Cl6 K1 Li1 Pd1 in P312; HSE; formation energy from the elements: -1.2 eV per atom
LiAs in P21/c, (001) surface, 9.4 Å film; HSE; computed smallest direct gap: 1.976 eV
As1 S2 Sb2 in C2/m, substitutional chromium impurity at the antimony site (Cr_Sb) (3-fold site), 1 in 12; HSE06+D3(BJ); substitutional energy: -0.1 eV
Bi2S2Te in R-3m, sheet, 1 layer; r2SCAN+rVV10; ionisation energy: 6.5 eV
As1 Ga2 In2 N3 in Cm, (010) facet, 3.4 Å film; GGA-PBEsol; electron affinity χ: 3.7 eV
Co1 Pt1, thin (001)-oriented layer, about 7 Å thick, with Rh for the outermost Pt; optPBE-vdW (remark: doubtful); density of states N(E) averaged over approximately EF ± 0.2 eV: 1.578 states/eV per atom
cubic scandium oxide, substitutional lutetium impurity at the scandium site (Lu_Sc) (site 1 of 2), 1 in 16; HSE; substitutional energy: 0.4 eV
Bi1 Lu1 O4 in C2/c, (010) facet, 10.9 Å film; HSE; electron affinity χ: 5.8 eV
Zn3Al3Ga2 in R-3m; HSE (remark: doubtful: it relaxed to a cell whose proportions differ from the given one's by over 8%); formation energy from the elements: 0.0 eV per atom
Ta2WMo2S10 in Cm, sheet, 1 layer; r2SCAN+D3(BJ); mean nearest-neighbour (NN) spacing: 2.416 angstrom; out-of-plane distance between the outermost atoms: 3.115 angstrom; cell parameter a: 3.250 angstrom; cell length b: 28.15 angstrom
Mg2 O8 Os1 Ru1 in P2; MACE-MPA-0 (machine-learned potential); arithmetic mean of the Voigt and Reuss shear moduli: 51.80 GPa; Young's modulus E in the Hill approximation: 134.8 GPa; highest Γ-point phonon frequency of the simulation cell: 747.7 cm^-1; enthalpy of mixing ΔH_mix from the P2/c end members MgRuO₄ and MgOsO₄: -13.85 meV per atom; Poisson's ratio (Voigt–Reuss–Hill average): 0.301; polycrystalline longitudinal sound velocity: 5.609 km s⁻¹
In1 Te4 Y5, thin (001)-oriented layer, about 9 Å thick (on the ordered crystal's own axes), with Al for the outermost In; GGA-PBEsol; WF: 3.3 eV
antifluorite Li2S in Fm-3m, (110) surface, 4.0 Å film; PBEsol+D3(BJ); γ_surf: 0.8 J/m2
Mg2 O6 Sn1 Zr1 in R3, neutral missing magnesium atom (v_Mg) (site 1 of 2), 40-atom cell, from the pure elements; HSE (remark: doubtful: it includes the strain energy of another functional's geometry); E_f: 10.0 eV
cesium uranyl chloride in C2/m, neutral missing oxygen atom (v_O), 36-atom cell, from the pure elements; r²SCAN (remark: doubtful: it includes the strain energy of another functional's geometry); E_f: 4.0 eV
m-lanthanum niobate, (110) facet, 9.8 Å film; GGA-PBEsol; ionisation energy: 5.0 eV